Calculations on the Si_Cu-N_i pair in cubic copper (Fm-3m, cubic) (108-site cell, d_pair = 3.30 Å, 3 host neighbors in common, CN(N–Cu) = 6) with r²SCAN yield a d_min(N-Cu) of 1.90 angstrom.